Compound; Space group; Case; Functional; Remark; Result
aqueous [WOF4(OH)]⁻; -; octahedral, singlet; ωB97M-V/SMD//B3LYP-D4 with no outer waters; -; "highest occupied molecular orbital (HOMO) energy -11.890 eV; E(LUMO) (may correspond to a diffuse state) -0.268 eV; implicit-solvent free energy of solvation -227.3 kJ/mol; dipole moment in the center-of-mass frame 3.23 D"
reaction CH3N(C)CH2CNCH* + O* → CH3N(C)CH2CNC* + OH* on the Ni(111) surface; -; -; RPBE//rev-vdW-DF2; not checked against measurements; reaction energy relative to isolated adsorbed species, without coadsorbate interactions 0.03 eV
Al-doped InGaZnO4 (R3m, 6.25% of Ga sites, 7.7×10²⁰ cm⁻³); -; crystalline, Ga and Zn in distinct layers, ordered neutral dopants, lattice constants fixed at pristine r2SCAN values, SOC neglected; LAK on r2SCAN geometries; not checked against measurements; "VBM shift upon doping, with host-core alignment -0.004 eV; Bloch spectral weight of the VB edge 99 %; projection of the VBM state onto Al 0.0 %; doping-induced conduction band edge shift (aligned at the host cores) 0.026 eV; remaining spectral weight at the bottom of the conduction band 100 %; CBM weight on Al 0.6 %"
AlH[MeC(NMe)2] on Al3Sc(111) with Al/Sc termination; -; Me-amd: N,N'-dimethylacetamidinate; rev-vdW-DF2; -; "r(C–C) within the adsorbate 1.49 angstrom; r(Al–H) within the adsorbate 1.67 angstrom"
nitrogen incorporated in place of oxygen in an amorphous InGaZnO4 network quenched at 3 kelvin per picosecond; -; charge 0, with N bonded to Zn at 1.94 Å, Ga at 2.02 Å, In at 2.16 Å, In at 2.48 Å; r²SCAN; a learned potential made the glass; QTAIM charge of that N atom -1.20 e
cubic GaP; F-43m; tensile loading in the [100] direction, uniaxial stress state; r²SCAN; -; "E_strain at tensile strain ε = 1% 0.7 meV per atom; E_strain at tensile strain ε = 2.5% 4.2 meV per atom; E_strain at tensile strain ε = 5% 17.1 meV per atom; E_strain at tensile strain ε = 7.5% 38.8 meV per atom; E_strain at tensile strain ε = 10% 69.2 meV per atom; E_strain at tensile strain ε = 12.5% 108.0 meV per atom"
monoclinic P21/c phase of ZrO2 with 4.69% uncompensated vacancies on the O sublattice; -; fully relaxed Zr32O61 supercell; HSE; not checked against measurements; "average clamped static dielectric constant 19.3; ⟨ε∞⟩ 5.20; smallest principal value of εr^S (static) 16.1; intermediate principal low-frequency dielectric constant at constant strain, ionic plus electronic 19.9; largest principal static relative permittivity ε^S 21.8"
gas-phase reaction HfCpCl3 + Si(NH2)4 → Hf(NHSi(NH2)3)Cl3 + CpH; -; "second reactant: a molecular model of an amino group; surface modeled: silicon nitride"; transition-state theory with Eckart tunneling on r2SCAN-D4//ωB97X-D3(BJ); "not checked against measurements; the pair has a much lower bound form, so the molecule may stay on the site instead; another of the model's groups binds in the highest saddle, which may lie too low"; "log10 k at 100 °C (high-pressure limit, k in cm³ molecule⁻¹ s⁻¹) -21.6; log10 k at 200 °C (high-pressure limit, k in cm³ molecule⁻¹ s⁻¹) -20.5; log10 k at 300 °C (high-pressure limit, k in cm³ molecule⁻¹ s⁻¹) -19.8; log10 k at 400 °C (high-pressure limit, k in cm³ molecule⁻¹ s⁻¹) -19.2"
monoclinic HfO2(001) film on an amorphous SiO2 substrate; -; "O atom (bonded to 2 Hf at 1.92 to 1.93 Å with an angle of 139°; 2.3 Å from the defect's centre; 0.3 Å into the monoclinic HfO2 from the interface) at interstitial H (charge -1; 1.2 Å into the monoclinic HfO2 from the interface) in a stack"; r2SCAN ΔSCF on HSE06 geometries; "atoms' shifts narrowly missed their lab check; one small model of the interface"; change in the same atom's O 1s binding energy on introducing the defect -0.47 eV
initially bare bixbyite In2O3(111), after adsorbing 4.5 H per nm²; -; 1.78 nm² cell; r2SCAN+rVV10; "a rebuilt layer, which a real surface needn't reach; electrons probably enter the slab's conduction band, so it's sensitive to the cell and method"; "⟨q_Bader⟩ before modification, surface In sites taking up 1 added H 1.89 e; final-state mean Bader charge of surface indium bonded to 1 added H 1.72 e; dbb(In–O), mean over intact back bonds, before modification, surface In bonded to 1 added H 2.147 angstrom; average backbond length to O after the modification for surface In bound to 1 of the added H (intact backbonds only) 2.250 angstrom"
the intermediate in the aqueous oxidation of the Si-H bond of Si(SiH3)(PH2)(OH)-H (a cluster model of silicon with phosphorus) by HO2⁻; -; "3 further explicit waters, etchant at 1 mol/L, multistep oxidation; at this point: adduct"; ωB97M-V/SMD//B3LYP-D4; -; "Wiberg bond index of the Si–H bond to the leaving group 0.85; IAO charge on the central Si atom 0.99 e; leaving-hydrogen IAO charge -0.21 e"
electron-induced heterolytic cleavage IrS2 → IrS⁺ + S⁻ in the gas phase; -; -; r2SCAN-D4//ωB97X-D3(BJ); not checked against measurements; 0 K thermochemical threshold energy 11.15 eV
the gas-phase silylation BCl3 + Si2H6 → BCl2SiH3 + SiH3Cl; -; -; ωB97M-V//ωB97X-D3(BJ); not checked against measurements; enthalpic barrier at 298 K from infinitely separated reactants along the singlet reaction path 149.0 kJ/mol
an adlayer of atomic N on Mo(111); -; 1.2 nm² cell; optB88-vdW//rev-vdW-DF2; "the surface itself rearranges; at best metastable in rev-vdW-DF2"; mean formation energy per adsorbate at 18.3 per nm², against N2(g) -0.89 eV
homogeneous gas reaction WOCl4 + H2 → WH(OH)Cl4 (addition route); -; -; CCSD(T)//ωB97X-D3(BJ); not checked against measurements; ΔH_rxn at 298 K 94.9 kJ/mol
wurtzite AlN; -; nearest-neighbor V_N–V_Al pair, charge -1, spin 1/2, about Cs symmetry, nucleus: N with 4 Al at 1.84 to 1.93 Å, 3.13 Å from the atom with the most spin, mean of 2 alike; HSE; -; p-projected spin magnetization within the atom's PAW sphere 0.019 electrons
Cu(acac)2 adsorbed on Al-terminated θ-CuAl2(001) precovered with 5.5 C2H5 per nm²; -; 1.83 nm² cell, acac: acetylacetonate; optB88-vdW//rev-vdW-DF2; a rough estimate, and no saddle; penetration barrier through the adlayer, relative to the gas-phase molecule 0.22 eV
V_O near the interface of m-ZrO2 (001) over amorphous SiO2; -; 0.2 Å into the monoclinic ZrO2 from interface 1, total charge +1, reaction: H in the O vacancy → the vacancy + H on a nearby anion; HSE; "one path at one site in one model; not checked against measurements"; energy difference between final and initial states, E_f − Ei 1.79 eV
amorphous SiOₓ with x = 1.75 (modelled as Si40O70); -; reaction Si-O + HF → Si-F + H-O of one molecule with one Si-O bond, at one 1.62 Å bond picked as typical, with the attacked Si bonded to 4 O, and the leaving O to 2 Si at an angle of 135° to the bond; PBE0-D3(BJ) on r2SCAN+rVV10 geometries; "the glass is a bond-switching model; the attacked bond doesn't fully break"; computed Γ-point band gap of the product supercell 6.76 eV
oxygen vacancy with incorporated fluorine near the interface between amorphous Al2O3 and the amorphous InGaZnO4 beneath it; -; 2.4 Å from interface 1 on the amorphous InGaZnO4 side; HSE; one site in one model; "total spin moment in charge state +1 0.00 μB; F–Ga bond length, the shortest bond of the F atom, in charge state +1 1.906 angstrom; IAO partial charge on F (charge state +1) -0.58 e"
amorphous multicomponent oxide with In, Ga and Zn cations in a mole ratio of 1:3:2; -; "O atom (bonded to 3 In and 1 Ga; 3.64 Å from the defect) at interstitial H (charge +1; as a hydroxyl; nearest metals Zn at 2.5 Å, In at 2.7 Å, Zn at 2.8 Å, Ga at 3.0 Å and Zn at 3.0 Å)"; LAK on r2SCAN geometries; "such values missed their lab check; a learned potential made the glass; the sign means little, as η is near 1"; C_Q(¹⁷O) -2.48 MHz
bare β-Si3N4(0001); -; "Cl atom (bonded to Si of the surface; Cl-surface Si 2.02 Å; one of 3 alike) of the adsorbed product of the step HfCl3* → HfCl2* + Cl* (earlier: HfCl4 dissociates at its bond to Cl), coverage 0.67 per nm²"; HSE06 ΔSCF on r2SCAN+rVV10 geometries; "not checked against measurements; the surface is metastable, as it has a lower form; the product may have lower forms"; Cl 2p3/2 core-electron binding energy shift (ΔCEBE) relative to Cl bound to Hf in an isolated HfCl4 molecule -1.64 eV
HCHO/Co(0001); -; -; detailed balance with unit sticking on r2SCAN+rVV10//rev-vdW-DF2; the same calculation in rev-vdW-DF2 missed its lab check on binding energies; "base-10 logarithm of the desorption rate constant in s⁻¹ at 200 °C 3.2; base-10 logarithm of the desorption rate constant in s⁻¹ at 300 °C 5.6; base-10 logarithm of the desorption rate constant in s⁻¹ at 400 °C 7.3"
hexagonal Ru2B3; P63/mmc; -; r²SCAN; not checked against measurements; "AFS (sum of spin-up and spin-down) 20.7 Å⁻²; vF (Fermi-surface average) 7.26 ×10⁵ m/s; N(EF) 0.186 states/(eV atom)"
an extra Al atom in amorphous TiSi2O6; -; charge +3, mean over cells; PBEsol on r2SCAN geometries; "not checked against measurements; a learned potential made the glass"; migration energy barrier to a distance of 10 Å, referenced to the lowest site 2.82 eV
V_O in a Ti3AlC(001)/m-HfO2(001)/Ti3AlC(001) stack; -; in m-HfO2, 7.4 Å from the outermost atomic plane of the electrode at interface 1, coordinated by 3 Hf, 7.5×10¹³ cm⁻²; LAK; "one site in one model; far spins add noise; not checked against measurements"; "E^f at EF of the metal electrode, vs. O2 molecules 6.75 eV; oxygen scavenging energy of this site, with the O ending as an interstitial in the electrode interior (negative = favorable) 2.90 eV; ΔE_scav for O from this site into a C vacancy already present in the electrode (< 0 favourable) 1.59 eV; energy cost of taking O from this site to the nearer interface (negative = energy gain) 1.20 eV"
Ir atom dissolved interstitially in amorphous Ti47N33O20; -; seeded in the largest open-volume sites and relaxed, site-averaged; RPBE on r2SCAN geometries; "not checked against measurements; a learned potential made the glass"; solution energy relative to bulk Ir 1.57 eV
bare amorphous HfO2; -; reaction HfCl4 → HfCl3* + Cl* (dissociative adsorption), 1.19 nm² cell; rev-vdW-DF2//r2SCAN+rVV10; "not checked against measurements; one patch of a glass that a learned potential made"; "final-state energy referenced to the separated reactants -2.20 eV; reaction energy (from the separated reactants to the product, at the best site found) -3.26 eV"
free pair of neutral oxygen and rubidium atoms; -; head-on impact, CM-frame energies, lowest electronic state obtained; scalar-relativistic MP2; not checked against measurements; "classical turning point at 1000 eV 0.424 angstrom; classical turning point at 3000 eV 0.2747 angstrom"
cyclic adsorbate cyclo[C(CHCH2)CHCHCHCH] on an Ir(211) slab; -; -; rev-vdW-DF2; -; "shortest interfacial C–Ir bond, adsorbate C to surface Ir 2.15 angstrom; longest C–C bond in the adsorbed species 1.50 angstrom"
individual Re atom on a free-standing 1H-WS2 membrane with a single-atom W vacancy; -; -; r2SCAN+rVV10; "not checked against measurements; the atom falls into the opening, which then holds it; leaving the opening costs more"; through-sheet diffusion barrier from where the atom lands 0.00 eV
amorphous multicomponent oxide with In, Ga and Zn cations in a mole ratio of 4:1:1; -; O atom (bonded to 3 In at 2.03 to 2.12 Å), undefected host, quenched structure no. 4; r²SCAN; "such values missed their lab check; a learned potential made the glass"; "C_Q(¹⁷O) 4.23 MHz; electric field gradient asymmetry parameter 0.30"